We ran r2SCAN+rVV10 on rev-vdW-DF2 geometries on an ordered monolayer of the carboxylic acid C13H23F3O2 (R-COOH → RCOO* + ½ H2, R = 12,12,12-trifluorododecyl) on bare Mo(110) (4.77 molecules per nm², 1 per cell) (remark: not checked against measurements; a carboxylate has bent over, and binds through its carbon too) and found that its per-molecule reaction energy ΔEr (from the uncoated surface and gaseous reactant, ΔEr < 0 favorable) is -3.48 eV.
When an ordered monolayer of the thiol C2H6S (R-SH → RS* + H*, R = ethyl, H* on a surface anion) on clean monoclinic WO3(001) (2-molecule cell, 3.69 molecules/nm²) is calculated with optB88-vdW on rev-vdW-DF2 geometries (remark: not checked against measurements; protons moved, so the layer isn't quite the equation's product), the per-molecule reaction energy ΔEr (from the uncoated surface and gaseous reactant, ΔEr < 0 favorable) is -1.25 eV.
When an ordered monolayer of the carboxylic acid C7H6O2 (R-COOH → RCOO* + ½ H2, R = phenyl) on bare Cu(111) surface (1-molecule cell, 3.64 molecules/nm²) is calculated with rev-vdW-DF2 (remark: not checked against measurements), the per-molecule reaction energy ΔEr (from the uncoated surface and gaseous reactant, ΔEr < 0 favorable) is -0.88 eV, the area-normalized reaction energy with respect to the uncoated substrate and the vapor (negative values favorable) is -3.2 eV/nm² and the φ (uncoated substrate) is 5.07 eV.
We ran optB88-vdW on rev-vdW-DF2 geometries on an ordered monolayer of the alcohol C8H18O (R-OH → RO* + ½ H2, R = octyl) on bare Co(0001) (3.81 molecules per nm², 1 per cell) (remark: not checked against measurements) and found that its per-molecule reaction energy ΔEr (from the uncoated surface and gaseous reactant, ΔEr < 0 favorable) is -1.73 eV.